compound & case & method & remark & result \\
\hline
amorphous mixed oxide of indium, gallium and zinc in the atomic proportions 1:1:2 & metal atom (of those within 4 Å) whose 1s level changes most at an O vacancy (charge +2) & r2SCAN & such values missed their lab check; a learned potential made the glass; some sites aren't minima in HSE06; most sites include a lasting rearrangement of the glass & gallium-71 quadrupolar coupling magnitude C_Q averaged across 6 sites where the atom is gallium 35.9 MHz; lowest absolute value of e²qQ/h (C_Q) for ⁷¹Ga among 6 such sites occupied by gallium 24.8 MHz; maximum magnitude of C_Q(⁷¹Ga) over 6 such Ga sites 61.9 MHz; std. dev. (1σ) of abs(C_Q) for ⁷¹Ga over 6 sites where the atom is Ga 13.8 MHz \\
amorphous In-Ga oxide (In:Ga = 1:2) & metal atom (of those within 4 Å) whose 1s level changes most at interstitial H (charge +1) & r2SCAN & such values missed their lab check; a learned potential made the glass; some sites include a lasting rearrangement of the glass & gallium-71 quadrupolar coupling magnitude C_Q averaged across 21 sites where the atom is gallium 19.6 MHz; lowest absolute value of e²qQ/h (C_Q) for ⁷¹Ga among 21 such sites occupied by gallium 6.8 MHz; maximum magnitude of C_Q(⁷¹Ga) over 21 such Ga sites 34.1 MHz; std. dev. (1σ) of abs(C_Q) for ⁷¹Ga over 21 sites where the atom is Ga 7.2 MHz; mean ⁷¹Ga NQCC magnitude C_Q, averaged over the 11 sites bonded to 4 O 18.0 MHz; mean ⁷¹Ga NQCC magnitude C_Q, averaged over the 10 sites bonded to 5 O 21.4 MHz \\
Ga2O3 with an amorphous structure & metal atom (of those within 4 Å) whose 1s level changes most at interstitial H (charge +1) & HSE06 on r2SCAN geometries & such values missed their lab check; a learned potential made the glass; some sites include a lasting rearrangement of the glass & gallium-71 quadrupolar coupling magnitude C_Q averaged across 31 sites where the atom is gallium 18.3 MHz; lowest absolute value of e²qQ/h (C_Q) for ⁷¹Ga among 31 such sites occupied by gallium 6.0 MHz; maximum magnitude of C_Q(⁷¹Ga) over 31 such Ga sites 33.3 MHz; std. dev. (1σ) of abs(C_Q) for ⁷¹Ga over 31 sites where the atom is Ga 7.4 MHz; mean ⁷¹Ga NQCC magnitude C_Q, averaged over the 14 sites bonded to 4 O 21.8 MHz; mean ⁷¹Ga NQCC magnitude C_Q, averaged over the 14 sites bonded to 5 O 16.3 MHz \\
amorphous InGaZnO4 of low density (5.53 g/cm³) & metal with a share of the trapped electrons at an O vacancy holding one H (charge -1; with two electrons trapped on metals) & HSE06 on r2SCAN geometries & such values missed their lab check; a learned potential made the glass; some sites may ionize in a larger cell; some sites include a lasting rearrangement of the glass; most sites are probably less stable than at charge +1 & gallium-71 quadrupolar coupling magnitude C_Q averaged across 5 sites where the atom is gallium 24.5 MHz; lowest absolute value of e²qQ/h (C_Q) for ⁷¹Ga among 5 such sites occupied by gallium 18.2 MHz; maximum magnitude of C_Q(⁷¹Ga) over 5 such Ga sites 31.1 MHz; std. dev. (1σ) of abs(C_Q) for ⁷¹Ga over 5 sites where the atom is Ga 5.0 MHz \\
non-crystalline In-Ga oxide of metal composition In:Ga = 3:1 & metal with a share of the trapped electrons at an O vacancy (charge 0) & HSE06 on r2SCAN geometries & such values missed their lab check; a learned potential made the glass; some sites may ionize in a larger cell; some sites aren't minima in HSE06 & gallium-71 quadrupolar coupling magnitude C_Q averaged across 14 sites where the atom is gallium 18.0 MHz; lowest absolute value of e²qQ/h (C_Q) for ⁷¹Ga among 14 such sites occupied by gallium 10.6 MHz; maximum magnitude of C_Q(⁷¹Ga) over 14 such Ga sites 29.3 MHz; std. dev. (1σ) of abs(C_Q) for ⁷¹Ga over 14 sites where the atom is Ga 5.4 MHz \\
amorphous mixed oxide of indium, gallium and zinc in the atomic proportions 1:2:1 & nearest metal to an H on metal at interstitial H (charge -1) & HSE06 on r2SCAN geometries & such values missed their lab check; a learned potential made the glass; most sites include a lasting rearrangement of the glass; most sites probably have a lower form & gallium-71 quadrupolar coupling magnitude C_Q averaged across 15 sites where the atom is gallium 22.5 MHz; lowest absolute value of e²qQ/h (C_Q) for ⁷¹Ga among 15 such sites occupied by gallium 4.1 MHz; maximum magnitude of C_Q(⁷¹Ga) over 15 such Ga sites 35.0 MHz; std. dev. (1σ) of abs(C_Q) for ⁷¹Ga over 15 sites where the atom is Ga 9.0 MHz; average absolute C_Q of ⁷¹Ga, 7 sites with 3 O and 1 H neighbours 21.8 MHz; average absolute C_Q of ⁷¹Ga, 8 sites with 4 O and 1 H neighbours 23.0 MHz \\
amorphous In-Ga-Zn oxide (In:Ga:Zn = 2:1:2) & nearest metal to an H on metal at an O vacancy holding one H (charge +1) & r2SCAN & such values missed their lab check; a learned potential made the glass; some sites include a lasting rearrangement of the glass & maximum magnitude of C_Q(⁷¹Ga) over 9 such Ga sites 26.0 MHz; std. dev. (1σ) of abs(C_Q) for ⁷¹Ga over 9 sites where the atom is Ga 6.9 MHz \\